Computed values

Ti3Zr3Ge2Si in P-62m, (10-10)-oriented surface, 6.1 Å thick by PET-OMat-S (machine-learned potential) => γ_surf 1.92 J/m2
CuSr2 in I4/mmm, (100)-oriented surface, 9.5 Å thick by hybrid DFT (HSE06) (remark: doubtful: it includes the strain energy of another functional's geometry) => γ_surf 0.55 J/m2
Be3Nb in R-3m, neutral Be vacancy (site 3 of 3), 48-atom cell, Nb-rich by r2SCAN+D3(BJ)-ATM => defect formation energy 2.53 eV
Mg2NiCu in Fm-3m by HSE12s => DOS near EF (about ±0.2 eV) 0.317 states/eV per atom, average vF 10.74 10⁵ m/s
CaRbH2F in P4/mmm, substitutional barium impurity at the rubidium site (Ba_Rb), 1 in every 6 substituted by hybrid DFT (HSE06) => computed largest eigenvalue gap in the neighborhood of the Fermi level 3.935 eV, computed ε(lowest unoccupied) − ε(highest occupied) 0.000 eV
Zr3Hf2N4 in P-3m1, (10-10)-oriented surface, 11.1 Å thick by HISS => work function Φ 3.55 eV
CuAgLaGe2 in I-4m2, neutral silver antisite on the copper site (Ag_Cu), cell size N_atoms = 25 by HISS => DOS near EF (about ±0.4 eV) 0.210 states/eV per atom
CuBaAs in P213 by DFT-PBEsol => computed largest eigenvalue gap in the neighborhood of the Fermi level 0.716 eV, computed ε(lowest unoccupied) − ε(highest occupied) 0.716 eV